Simulation summary

r²SCAN gives an extra In atom in organosilicate glass (SiCOH) with one methyl group to three Si (charge 0, mean over cells' lowest sites) (remark: this method missed its lab check; the glass is a bond-switching model) a distance from In to its nearest neighbor of 2.92 Å.
r²SCAN gives one excess In atom in hydrogenated a-SiN at 20 at.% H (charge 0 e, most stable site in each amorphous cell, cell-averaged) (remark: this method missed its lab check; the glass is a bond-switching model; the guest binds to a flaw of the glass in some cells) a distance from In to its nearest neighbor of 2.60 Å.
r²SCAN gives an extra In atom in amorphous Si2N2O (charge +2, mean over cells' lowest sites) (remark: this method missed its lab check; a learned potential made the glass; the guest binds to a flaw of the glass in some cells) a distance from In to its nearest neighbor of 2.15 Å.
r²SCAN predicts that Ga-site In at an a+c mixed threading dislocation (TMD) in GaN (#186) (slip vector 1/3⟨11-23⟩, slip plane (1-100), line sense [0001], minimum-energy core found, single defect in a cell 10.4 Å long along the line) has a nearest-neighbor distance of In at the dislocation core, charge state 0 of 2.18 Å, a Löwdin charge on In at the dislocation core in charge state 0 of 0.97 e, a distance from the dislocation core center to the most stable site, q = 0 of 3.8 Å and a percentage excess in Voronoi volume, in the pristine core, at its preferred site in charge state 0 of 16.0 %.
r²SCAN predicts that normal-density amorphous SiO2 prepared by bond switching with a single In interstitial (charge +2 e, most stable site in each amorphous cell, cell-averaged) (remark: this method missed its lab check; the glass is a bond-switching model) has a distance from In to its nearest neighbor of 2.25 Å.
r²SCAN predicts that In substituting for Si at the Lomer dislocation in Si (#227) (Burgers vector 1/2⟨110⟩, line along ⟨110⟩, glide plane (001), core structure: 5/7 ring, one defect per 15.4 Å of line) (remark: the crystal between the cell's cores is strongly sheared) has a nearest-neighbor distance of In at the dislocation core, charge state -1 of 2.6 Å, a Löwdin charge on In at the dislocation core in charge state -1 of -0.03 e, a distance from the dislocation core center to the most stable site, q = -1 of 3.0 Å and a percentage excess in Voronoi volume, in the pristine core, at its preferred site in charge state -1 of 20.7 %.
GGA-PBEsol gives In solute substituting for Mo at the edge dislocation with Burgers vector 1/2⟨111⟩ in Mo (#229) (1/2⟨111⟩(110) slip system, dislocation line along ⟨112⟩, one defect every 7.7 Å along the dislocation) a shortest interatomic distance to In in the bulk crystal of 2.79 Å and a Löwdin partial charge of In in bulk material of -0.79 e.
GGA-PBEsol gives In solute substituting for Al at the edge dislocation with Burgers vector 1/2⟨110⟩ in Al (#225) (1/2⟨110⟩(111) slip system, dislocation line along ⟨112⟩, one defect every 9.8 Å along the dislocation) a shortest interatomic distance to In in the bulk crystal of 2.91 Å and a Löwdin partial charge of In in bulk material of -0.09 e.
r²SCAN gives an interstitial In impurity in hydrogenated silicon carbonitride dielectric (amorphous SiCN:H, [H] = 39 at.%) (charge +1 e, most stable site in each amorphous cell, cell-averaged) (remark: this method missed its lab check; the glass is a bond-switching model) a distance from In to its nearest neighbor of 2.50 Å.
r²SCAN gives one extra In atom in organosilicate glass (SiCOH) with a 1:1 methyl:Si ratio (charge +2 e, most stable site in each amorphous cell, cell-averaged) (remark: this method missed its lab check; the glass is a bond-switching model) a distance from In to its nearest neighbor of 2.31 Å.
r²SCAN gives an extra indium atom in amorphous SiO2 with an OH content of one group per six Si atoms (charge 0 e, most stable site in each amorphous cell, cell-averaged) (remark: this method missed its lab check; the glass is a bond-switching model) a distance from In to its nearest neighbor of 1.77 Å.
RPBE predicts that In substituting for Co at the basal ⟨a⟩ edge dislocation in Co (#194) (Burgers vector b = 1/3⟨11-20⟩, dislocation line ∥ ⟨1-100⟩, glide plane (0001), defect spacing along the line 8.7 Å) has a shortest bond length of In at the dislocation core of 2.57 Å, a Löwdin Q(In), core site of -1.12 e, a local magnetic moment of In at the dislocation core (Hirshfeld partitioning) of 0.10 μ_B, a lowest-energy site to core center distance of 3.1 Å and a percentage excess in Voronoi volume at its preferred site in the pristine core of 6.3 %.